PdPtGeSi (Pmn21) was studied in PET-OMat-S (machine-learned potential), where its bulk modulus equals 142 GPa.